## pristine Mo(110) compared to a-SiO2 with a surface OH density of 4.1 per nm², initial uptake of MoCl5 after the inhibitor imidazole (100 Pa; a full layer wherever it stays), precursor at 10 Pa
transition-state theory on rev-vdW-DF2//r²SCAN+rVV10 (no better than guessing on published processes) results
remark: this method missed its lab check on sticking probabilities; first steps on ideal surfaces, not a film's selectivity; one patch of a glass that a learned potential made; the slab has a lower form; this approach missed its lab check on selectivity; uptake on Mo(110) may be too high; uptake on SiO2 may be too low
log10 uptake rate on Mo(110) minus log10 uptake rate on SiO2 at 250 °C: 2.0
log10 uptake rate on Mo(110) minus log10 uptake rate on SiO2 at 400 °C: 2.5
log10 uptake rate on Mo(110) minus log10 uptake rate on SiO2 at 550 °C: 2.8